Simulation summary

At the HSE12 level, SrAcFeO4 (I4mm, No. 107) shows a maximum local spin moment of 4.164 μ_B. According to rVV10, the Bi_Mg defect in magnesium telluride (R-3m, No. 166) (1-in-14 replacement) has a computed occupied-unoccupied gap of 0.124 eV. At the LDA level, Al substituting for Si in InSiS3 (P-31m) (1 in 6) (remark: doubtful) shows a total magnetization of the cell of 0.485 μ_B and a maximum local spin moment of 0.065 μ_B. According to GGA-PBEsol, the Va_Zr^0 defect (next to 3 C and 3 N) in Zr7C2N5 (P-1, No. 2) (28-atom host supercell) has a D(E) averaged from about 0.4 eV below to about 0.4 eV above EF of 0.228 states/eV per atom. At the r2SCAN+SOC level, the ZrWGe (100) surface (Pnma, No. 62) (14.0 Å slab) shows a WF of 3.11 eV. According to r2SCAN+rVV10, the YCoSn (100) surface (Pnma, No. 62) (10.8 Å slab) has a WF of 4.38 eV. At the PET-OMat-S (machine-learned potential) level, the Va_Ag^0 defect (site 1 of 4) in MgAg8Sn2 (P-1, No. 2) (33-atom simulation cell, with respect to the elemental phases) shows a defect formation enthalpy ΔHf of 0.57 eV. According to r²SCAN, the Sb_Ge defect in La6SiGe2Se3 (P-1, No. 2) (1-in-6 replacement) has an a of 4.413 Å, a b-axis length of 8.820 Å, a length of lattice vector c of 9.864 Å, a ⟨dNN⟩ (dopant site, 6-fold coordination) of 3.174 Å and a ΔV/V (per-atom volumes) of 0.790 %. At the vdW-DF-cx level, TiNb2C2 (C2/c) shows a D(E) averaged from about 0.2 eV below to about 0.2 eV above EF of 0.604 states/eV per atom. According to r²SCAN, Au2AgIn2Sn (P-4m2, No. 115) has a D(E) averaged from about 0.4 eV below to about 0.4 eV above EF of 0.343 states/eV per atom. At the GGA-PBEsol level, the (100) surface of TiMo2Al2 (P4/mbm) (6.7 Å film) shows a computed band gap of 0.00 eV. At the LAK level, a sheet of HfSnSSe3 shows an electron affinity of 5.21 eV. At the GGA-PBEsol level, the Se_Rh^0 defect (4-fold site) in Rh5PdSe8 (I-4m2, No. 119) (28-atom simulation cell, with respect to the elemental phases) shows a defect formation enthalpy ΔHf of 1.53 eV. At the HSE level, the Ge_P defect in montebrasite (LiHAlPO5) (1-in-4 replacement) shows a computed largest spacing between adjacent energy levels near the Fermi level of 5.214 eV, a computed occupied-unoccupied gap of 1.921 eV, a total magnetization of the cell of 1 μ_B and a maximum local spin moment of 0.766 μ_B. At the mTASK level, the Va_Rb^0 defect in CsRbNa2Se2 (P4mm, No. 99) (24-atom host supercell) shows a total magnetization of the cell of 0.996 μ_B and a maximum local spin moment of 0.149 μ_B. At the r2SCAN+D3(BJ) level, the RbLiZnO2 (100) surface (I-4m2, No. 119) (3.5 Å slab) shows a computed min. direct gap of 2.412 eV. According to r²SCAN, the Va_Al^0 defect in Cr6AlP (Pm-3, No. 200) (32-atom host supercell) has an average outward displacement of the defect's nearest neighbors of -0.087 Å and a max. displacement of host atoms of 0.087 Å. At the r²SCAN level, Al substituting for B in YbBO3 (R-3c) (1 in 8) shows a substitution energy E_sub of 0.02 eV. At the MACE-MPA-0 (machine-learned potential) level, Hf3RhS6 (R-3) shows a shear modulus (VRH average) of 43.50 GPa, a VRH Young's modulus of 110.7 GPa, an elastic constant C11 of 142.9 GPa, an elastic constant C12 of 41.54 GPa, an elastic constant C13 of 55.55 GPa and an elastic constant C33 of 139.6 GPa. At the MACE-MPA-0 (machine-learned potential) level, BeHg2Te3 (Cmc2_1, No. 36) shows a volume of 31.5 Å³ per atom. At the TASK level, a (110)-oriented film of ZrPd2In (thickness of about 7 Å, with substitution of the outermost In by Ga) shows a WF of 3.77 eV. According to GGA-PBEsol, a neutral Pd vacancy (site 2 of 3) in Pd3Al (P4/mbm) (32-atom cell, Al-rich) (remark: doubtful: a label or description may not fit the structure that was computed) has a defect formation enthalpy ΔHf of 0.77 eV. According to rVV10, the Fe_Ga defect (site 1 of 4) in In4Ga4SSe7 (Cm, No. 8) (1-in-8 replacement) (remark: doubtful: the moment doesn't fit the electron count, so bands are partly filled on this k-mesh) has a total magnetization of the cell of 3.111 μ_B and a maximum local spin moment of 2.876 μ_B. According to HSE, a (110)-oriented film of NbPt4Pd2 (~11 Å thick, indexed on the ordered crystal's axes) has a D(E) averaged from about 0.2 eV below to about 0.2 eV above EF of 0.436 states/eV per atom. At the HSE level, the (010) surface of Ba4Sr2Ca3 (C2/m) (4.7 Å film) (remark: doubtful) shows a D(E) averaged from about 0.2 eV below to about 0.2 eV above EF of 1.389 states/eV per atom. According to r2SCAN+D3(BJ), TiSn3S8 (P-3m1, No. 164) has an a of 3.603 Å and a length of lattice vector c of 23.52 Å. At the r²SCAN level, the Cd_Si defect (site 3 of 4) in 8H-carborundum (P6_3mc, No. 186) (x_Cd = 12.5%) shows an a of 3.085 Å, a length of lattice vector c of 21.25 Å, a ⟨dNN⟩ (dopant site, 4-fold coordination) of 2.287 Å and a ΔV/V (per-atom volumes) of 6.006 %. At the HSE level, the O_i^0 defect in CdZnTe2 (P-4m2, No. 115) (32-atom simulation cell, with respect to the elemental phases) (remark: doubtful) shows a defect formation enthalpy ΔHf of -0.19 eV. According to SCAN+rVV10, the (110) surface of TiPt (P4/mmm) (17.7 Å film) has a WF of 4.50 eV. According to r²SCAN, a nanosheet of Sn3S4Se2 has an electron affinity of 5.18 eV. At the GGA-PBEsol level, Hf2PtGe2 (C2/m, No. 12) shows an elastic-constant Debye temperature TD of 278.8 K. According to HSE, the Va_P^0 defect in YRh5SnP2 (P4/mmm, No. 123) (36-atom simulation cell, with respect to the elemental phases) (remark: doubtful: it includes the strain energy of another functional's geometry) has a defect formation enthalpy ΔHf of 4.45 eV.